## BaSrZrTiO6 (#47), -0.8% uniaxial strain along [010]
CHGNet 0.3.0 (machine-learned potential) results
E_strain: 0.537 meV per atom
tension-positive uniaxial stress: -1.588 GPa

## ordered Mg0.5Zn0.5O (#8), -0.75% biaxial strain in the (001) plane
LDA results
E_strain: 0.731 meV per atom
average of the two in-plane principal stresses (tension taken as positive): -1.377 GPa

## In2AlN3 (#164), +1.2% uniaxial strain along [11-20]
MACE-MPA-0 (machine-learned potential) results
E_strain: 1.205 meV per atom
tension-positive uniaxial stress: 2.775 GPa

## C2Si (#156), -3.6% biaxial strain in the (0001) plane
non-SCC DFTB (tight binding) results
E_strain: 50.34 meV per atom
average of the two in-plane principal stresses (tension taken as positive): -25.90 GPa

## LaPt2B (P6222), +4.5% biaxial strain in the (0001) plane
PET-OMAD-S (machine-learned potential) results
E_strain: 31.45 meV per atom
average of the two in-plane principal stresses (tension taken as positive): 5.789 GPa

## ordered Ba0.8Ca0.2O (#139), +1.6% biaxial strain in the (100) plane
rigid-ion Morse (force field) results
E_strain: 3.368 meV per atom
average of the two in-plane principal stresses (tension taken as positive): 1.697 GPa

## RbLaZr2O6 (#38), +1.6% biaxial strain in the (001) plane
PET-MAD-S 1.6 (machine-learned potential) results
E_strain: 6.916 meV per atom
average of the two in-plane principal stresses (tension taken as positive): 4.725 GPa

## Al3AsSb2 (P3m1), -3% biaxial strain in the (11-20) plane
r2SCAN results
remark: doubtful: it includes the strain energy of another functional's geometry
E_strain: 8.861 meV per atom

## elpasolite K2NaAlF6, +3% biaxial strain in the (110) plane
revPBE+D3(BJ) results
E_strain: 6.751 meV per atom
average of the two in-plane principal stresses (tension taken as positive): 2.468 GPa

## RbLaAsCl (R3m), -1% biaxial strain in the (0001) plane
PBE+D3(BJ) results
E_strain: 1.271 meV per atom
average of the two in-plane principal stresses (tension taken as positive): -0.616 GPa

## ordered In0.5Ga0.5N (#160), +1% uniaxial strain along [0001], other dimensions held
PBEsol results
E_strain: 1.199 meV per atom
tension-positive uniaxial stress: 3.128 GPa

## ThRu2Ge2 (#139), -0.8% uniaxial strain along [110]
PET-OMat-S (machine-learned potential) results
E_strain: 0.822 meV per atom
tension-positive uniaxial stress: -1.813 GPa

## In2GaAlO6 (#8), +1.5% uniaxial strain along [010]
MACE-MPA-0 (machine-learned potential) results
E_strain: 1.491 meV per atom
tension-positive uniaxial stress: 2.567 GPa

## WVS2Te2 (#156), +1.5% biaxial strain in the (0001) plane
LDA results
remark: doubtful: it includes the strain energy of another functional's geometry
E_strain: 9.908 meV per atom

## In4Ga2As3Sb3 (C2), +2.4% uniaxial strain along [001], other dimensions held
r2SCAN results
E_strain: 3.705 meV per atom
tension-positive uniaxial stress: 1.742 GPa

## Ir2PdNiSi4 (#6), +1.5% shear strain between [100] and [010]
CHGNet 0.3.0 (machine-learned potential) results
E_strain: -0.124 meV per atom
tangential stress: -0.036 GPa

## In6Se7 (#11), +2.4% biaxial strain in the (001) plane
PBEsol results
E_strain: 6.286 meV per atom
average of the two in-plane principal stresses (tension taken as positive): 1.609 GPa

## Hf2ZrNbO8 (#38), -0.75% uniaxial strain along [100]
PET-OMat-S (machine-learned potential) results
E_strain: 0.478 meV per atom
tension-positive uniaxial stress: -1.767 GPa

## HfTiO4 (P21/c), +1% uniaxial strain along [100]
PBEsol results
E_strain: 0.643 meV per atom
tension-positive uniaxial stress: 1.795 GPa

## CoZnSiO4 (#74), -2% biaxial strain in the (100) plane
PET-OMat-S (machine-learned potential) results
E_strain: 9.003 meV per atom
average of the two in-plane principal stresses (tension taken as positive): -7.130 GPa

## BaS2 (C2/c), +4.5% shear strain between [100] and [010]
PBE results
E_strain: 2.234 meV per atom
tangential stress: 0.532 GPa

## ZrNb5CN5 (#99), -0.8% uniaxial strain along [001]
PBEsol results
remark: doubtful
E_strain: 1.317 meV per atom

## B2 CoAl (#221), +2% uniaxial strain along [111], other dimensions held
MACE-MPA-0 (machine-learned potential) results
E_strain: 5.055 meV per atom
tension-positive uniaxial stress: 6.750 GPa

## LaTaO4 (#36), +3.6% biaxial strain in the (001) plane
PBEsol results
E_strain: 23.89 meV per atom
average of the two in-plane principal stresses (tension taken as positive): 7.982 GPa

## SiGe (Cm), -0.8% biaxial strain in the (001) plane
PBE results
E_strain: 1.746 meV per atom
average of the two in-plane principal stresses (tension taken as positive): -1.535 GPa

## Nb3CN2 (#187), -3% biaxial strain in the (0001) plane
PET-OMat-S (machine-learned potential) results
E_strain: 41.91 meV per atom
average of the two in-plane principal stresses (tension taken as positive): -20.84 GPa

## GaBNP (P-6m2), +2.4% uniaxial strain along [11-20]
revPBE+D3(BJ) results
E_strain: 9.376 meV per atom
tension-positive uniaxial stress: 8.799 GPa

## antifluorite Na2S (#225), +0.5% biaxial strain in the (001) plane
PBE+D3(BJ) results
E_strain: 0.137 meV per atom
average of the two in-plane principal stresses (tension taken as positive): 0.319 GPa

## HfZr2NbO8 (P-4m2), -3% biaxial strain in the (110) plane
PBEsol results
E_strain: 29.04 meV per atom
average of the two in-plane principal stresses (tension taken as positive): -15.03 GPa

## CuAu-ordered Ga2PAs (P-4m2), -1% biaxial strain in the (001) plane
SevenNet-0 (machine-learned potential) results
E_strain: 1.295 meV per atom
average of the two in-plane principal stresses (tension taken as positive): -0.937 GPa

## Mg6ZnO7 (#166), +2.4% biaxial strain in the (0001) plane
rigid-ion Morse (force field) results
E_strain: 11.23 meV per atom
average of the two in-plane principal stresses (tension taken as positive): 7.614 GPa

## orthorhombic SrZrO3 (#62), +1.5% uniaxial strain along [010]
rev-vdW-DF2 results
E_strain: 2.289 meV per atom
tension-positive uniaxial stress: 3.474 GPa